First-principles data

BiZn2VO6 (P-1), (010) surface, ending in ZnO over O, from the bulk band edges
functional: DFT-HSE06
ionisation energy: 7.30 eV

trigonal VNbCTe2 (P3m1)
functional: r²SCAN+rVV10
layer thickness z_max − z_min from atomic coordinates: 6.08 Å
layer strain upon isolation from the bulk: 0.0 %
bulk interlayer spacing: 9.67 Å
closest atomic contact between neighboring layers: 4.08 Å

hexagonal SnPdYb (P-62m), (10-10) surface plane, top layer half a layer of SnPdYb, then Sn
functional: DFT-r2SCAN
outward shift δz of outer Sn atoms with respect to mid-slab: 0.02 Å
outward shift δz of outer Pd atoms with respect to mid-slab: -0.27 Å
outward shift δz of outer Yb atoms with respect to mid-slab: -0.23 Å

Sr2PO3N (Pnma), interstitial H
functional: DD-RSH-CAM
charge-state transition level (+/−) referenced to the VBM: 4.36 eV
charge-state transition level (+/−) under the CBM: 2.32 eV

KNa2BN2 (I4/mmm), (101) surface, ending in half a plane of K over Na
functional: DFT-r2SCAN
surface energy: 0.54 J/m²

chalcopyrite ZnSiAs2 (I-42d), interstitial Si, in the growth that favours it most
functional: r²SCAN with HSE06 band edges
formation energy ΔE_f with the Fermi level at the center of the bandgap: 3.98 eV

orthorhombic MnLiPO4 (Cmcm), (001) surface plane, top layer half a layer of Mn, then O
functional: r²SCAN+U
outward shift δz of outer Mn atoms with respect to mid-slab: -0.27 Å

wurtzite BeSe (P63mc), O on Se's site
functional: r²SCAN with HSE06 band edges
charge-state transition level (0/2−) referenced to the VBM: 3.24 eV
charge-state transition level (0/2−) under the CBM: 0.88 eV